Computed values

Task: estimate the r²SCAN result for a random solid solution of Ga0.625Mo0.375N (P63mc, #186) (remark: The cell didn't keep the structure that is given, since its atoms lie 0.29 Å (rms) from their sites, so its values are those of a distorted form).
Answer: alloy formation energy relative to the end members 169.7 meV per atom, regular solution parameter Ω 1.448 eV per shared site, D_calc 6.53 g/cc and excess volume relative to Vegard's law 2.8 %

Q: What does r²SCAN with HSE06 band edges give for the point defect Co_{Li} in LiAsSe2 (Cc, #9) (in the growth that favours it most) (remark: further charges may be stable)?
A: The defect formation energy with EF halfway between the VBM and CBM is 0.68 eV.

Task: estimate the r²SCAN with HSE06 band edges result for As on Ga's site in Ga2Al2As2O9 (Pbam) (remark: further charges may be stable).
Answer: number of unpaired electrons in the +2 charge state 0.00, number of unpaired electrons in the 0 charge state 0.00, number of unpaired electrons in the -1 charge state 1 and number of unpaired electrons in the -4 charge state 0.00

Q: What does r²SCAN+rVV10 give for ZrSe2S(100) surface (P21/m, #11) (outermost layer Se, subsurface S)?
A: The perpendicular relaxation of the outermost selenium atoms away from the slab's central plane is 0.17 angstrom.

Task: estimate the r²SCAN result for the point defect V_{Ge}× in LaCoGe3 (I4mm, #107) (site 2a at 0 0 0.57, Ge-rich).
Answer: unrelaxed defect formation energy 1.79 eV and total magnetic moment change ΔM 0.0 μB

Task: estimate the HSE result for RuMo2S4(001) surface (P-1, #2) (outermost layer S, subsurface S and Ru, from the bulk band edges).
Answer: ionization energy 5.8 eV

Q: What does r²SCAN give for the (001) surface of Co3Ga2Ge2 (Immm) (ending in half a plane of Co over Ga)?
A: The surface energy σ is 1.7 J m⁻².

Task: estimate the HSE result for orthorhombic BiNbO4(100) surface (outermost layer 2 O, subsurface NbO2, from the bulk band edges).
Answer: E_vac − E_CBM 3.2 eV

Task: estimate the r²SCAN+rVV10 result for Ge2TeSe (Pm, #6).
Answer: theoretical band gap 0.0 eV

Q: What does r²SCAN give for the (112) surface of Mn3Fe3Ga2 (Pmmm) (ending in Mn3Fe3Ga2 over Mn3Fe3Ga2)?
A: The mean surface energy γ is 1.74 J m⁻² and the isotropic part of the mean tensile surface stress is 1.2 N/m.

Q: What does HSE give for Al vacancy in ZnAl2O4 spinel (Fd-3m)?
A: The ZPL of the conduction-band-to-defect transition (initial charge state -2) is 3.79 eV, the dFC (electron capture, initial charge state -2) is 1.21 eV, the avg. phonon energy (e⁻ capture at q = -2) is 70 meV, the Huang–Rhys factor S (lower bound, electron capture, q = -2) is 17.2, the classical activation energy for non-radiative electron capture by a centre of charge -2 is 1.38 eV and the emission peak energy for radiative electron capture in charge state -2 is 2.58 eV.

Q: What does r²SCAN with HSE06 band edges give for the point defect Ta_{Ti} in BaTiO3 (Amm2, #38) (in the growth that favours it most) (remark: further charges may be stable; By its imaginary polar vibration the perfect crystal would distort at 0 K, and these numbers are for the undistorted form)?
A: The defect formation energy with EF halfway between the VBM and CBM is -1.40 eV.